hybrid DFT (HSE06) run on In4NP2Sb (P3m1, no. 156) finished: mean density of states in a window of roughly ±0.2 eV centred on E_F = 0.082 states/eV per atom
r²SCAN+rVV10 run on InIrMn2 (F-43m, no. 216) (remark: not the ground state) finished: mean density of states in a window of roughly ±0.2 eV centred on E_F = 0.272 states/eV per atom, mean Fermi velocity ⟨v_F⟩ = 6.432 10⁵ m/s, spin polarisation of the electronic states near the Fermi level = 47.95 %, maximum local spin moment = 4.084 Bohr magnetons
r²SCAN+rVV10 run on ZnTi2N MAX phase, +2.4% uniaxial strain along [1-100] finished: mean density of states in a window of roughly ±0.2 eV centred on E_F = 0.456 states/eV per atom, strain energy per atom = 6.218 meV/atom, σ (uniaxial, tension positive) = 6.646 GPa
SOGGA run on NiPd2RuGe2 (P-4m2, no. 115), +1% uniaxial strain along [001] finished: mean density of states in a window of roughly ±0.2 eV centred on E_F = 0.785 states/eV per atom, strain energy per atom = 0.754 meV/atom, σ (uniaxial, tension positive) = 1.711 GPa
DFT-PBEsol run on Mo4WTa (Cmmm, no. 65), -3% biaxial strain in the (010) plane finished: mean density of states in a window of roughly ±0.2 eV centred on E_F = 0.477 states/eV per atom, strain energy per atom = 50.49 meV/atom, mean in-plane stress σ_∥ (positive = tensile) = -17.53 GPa
PBEsol+D3(BJ) run on AuCuBa2O4 (P4/mmm, no. 123), -2% biaxial strain in the (100) plane finished: mean density of states in a window of roughly ±0.2 eV centred on E_F = 0.708 states/eV per atom, maximum local spin moment = 0.000 Bohr magnetons
DFT-PBEsol run on Cu4RhNb (F-43m, no. 216), at 6 GPa finished: mean density of states in a window of roughly ±0.2 eV centred on E_F = 0.325 states/eV per atom
DFT (r2SCAN) run on L12 TiCo3 (Pm-3m), +2.4% biaxial strain in the (110) plane, other dimensions held (remark: doubtful) finished: mean density of states in a window of roughly ±0.2 eV centred on E_F = 0.826 states/eV per atom, mean Fermi velocity ⟨v_F⟩ = 2.703 10⁵ m/s, spin polarisation of the electronic states near the Fermi level = -93.28 %, maximum local spin moment = 1.368 Bohr magnetons, strain energy per atom = 18.36 meV/atom, mean in-plane stress σ_∥ (positive = tensile) = 9.952 GPa
hybrid DFT (HSE06) run on GaCdIr2 (P4/mmm, no. 123) finished: mean density of states in a window of roughly ±0.2 eV centred on E_F = 0.214 states/eV per atom, mean Fermi velocity ⟨v_F⟩ = 10.06 10⁵ m/s, arithmetic mean of the Voigt and Reuss shear moduli = 90.94 GPa, Hill-averaged Young's modulus = 237.7 GPa, elastic constant C11 = 321.5 GPa, elastic constant C12 = 151.2 GPa
DFT (r2SCAN) run on L12 Pt3Sn (Pm-3m), +1% biaxial strain in the (111) plane finished: mean density of states in a window of roughly ±0.2 eV centred on E_F = 0.295 states/eV per atom, mean Fermi velocity ⟨v_F⟩ = 3.155 10⁵ m/s, strain energy per atom = 3.148 meV/atom, mean in-plane stress σ_∥ (positive = tensile) = 2.973 GPa
r²SCAN-L run on GaVTa (Imma, no. 74), +1% biaxial strain in the (100) plane finished: mean density of states in a window of roughly ±0.2 eV centred on E_F = 0.733 states/eV per atom
DFT (r2SCAN) run on Sr2Fe2OSe2F2 (I4/mmm), at 4 GPa (remark: doubtful: two programs disagree under PBEsol) finished: mean density of states in a window of roughly ±0.2 eV centred on E_F = 0.228 states/eV per atom, spin polarisation of the electronic states near the Fermi level = -99.77 %
PBEsol+SOC run on Cu5Pt (P4/mmm, no. 123) finished: mean density of states in a window of roughly ±0.2 eV centred on E_F = 0.375 states/eV per atom
r²SCAN+rVV10 run on ZrPtGe2 (P4/nmm) finished: mean density of states in a window of roughly ±0.2 eV centred on E_F = 0.468 states/eV per atom
DFT-PBEsol run on Pt3Rh (Pmmm, no. 47) finished: mean density of states in a window of roughly ±0.2 eV centred on E_F = 1.826 states/eV per atom, mean Fermi velocity ⟨v_F⟩ = 3.278 10⁵ m/s, polarization-averaged intraband plasma energy = 7.912 eV, product of resistivity and electron mean free path, averaged over directions = 3.511 10⁻¹⁶ Ω m², ΔE relative to Pm-3m = 3.15 meV/atom
rSCAN run on FeGaGe (F-43m) (remark: doubtful: a missing or small moment may come from starting with too little spin, or none) finished: mean density of states in a window of roughly ±0.2 eV centred on E_F = 0.844 states/eV per atom, mean Fermi velocity ⟨v_F⟩ = 4.240 10⁵ m/s
r²SCAN+D3(BJ) run on SiS2F5 (C2/m), on the lattice of SiSe2F5 finished: mean density of states in a window of roughly ±0.2 eV centred on E_F = 0.169 states/eV per atom
DFT-PBEsol run on Rh3MgB (Amm2, no. 38) finished: mean density of states in a window of roughly ±0.2 eV centred on E_F = 0.700 states/eV per atom, arithmetic mean of the Voigt and Reuss shear moduli = 66.13 GPa, Hill-averaged Young's modulus = 178.4 GPa, polarization-averaged intraband plasma energy = 5.239 eV, product of resistivity and electron mean free path, averaged over directions = 8.434 10⁻¹⁶ Ω m², ν_VRH = 0.349
LDA (VWN) run on ordered NiGa0.5Al0.5 (Fm-3m, no. 225) finished: mean density of states in a window of roughly ±0.2 eV centred on E_F = 0.417 states/eV per atom, mean Fermi velocity ⟨v_F⟩ = 7.289 10⁵ m/s
DFT (r2SCAN) run on α-ThSi2-type LaGe2 (I41/amd), +1.5% uniaxial strain along [001], other dimensions held (remark: doubtful) finished: mean density of states in a window of roughly ±0.2 eV centred on E_F = 0.362 states/eV per atom
DFT (LDA) run on AgZrCd (P6_3/mmc, no. 194) finished: mean density of states in a window of roughly ±0.2 eV centred on E_F = 0.451 states/eV per atom
hybrid DFT (HSE06) run on Au3Cu (Pm-3m), +2% biaxial strain in the (110) plane (remark: doubtful: the k-mesh, or the interpolation on it, may be too coarse) finished: mean density of states in a window of roughly ±0.2 eV centred on E_F = 0.279 states/eV per atom, mean Fermi velocity ⟨v_F⟩ = 10.01 10⁵ m/s
DFT-PBEsol run on PdVS2 (R-3m, no. 166) finished: mean density of states in a window of roughly ±0.2 eV centred on E_F = 0.332 states/eV per atom, mean Fermi velocity ⟨v_F⟩ = 4.364 10⁵ m/s, arithmetic mean of the Voigt and Reuss shear moduli = 62.29 GPa, Hill-averaged Young's modulus = 161.1 GPa, elastic constant C11 = 192.9 GPa, elastic constant C12 = 47.83 GPa
DFT (r2SCAN) run on SnCuBa (P-6m2, no. 187) finished: mean density of states in a window of roughly ±0.2 eV centred on E_F = 0.740 states/eV per atom, mean Fermi velocity ⟨v_F⟩ = 4.079 10⁵ m/s, polarization-averaged intraband plasma energy = 4.139 eV, ab-plane unscreened plasma frequency = 4.975 eV, Drude plasma energy ħω_p along the c axis = 1.380 eV, product of resistivity and electron mean free path, averaged over directions = 18.71 10⁻¹⁶ Ω m²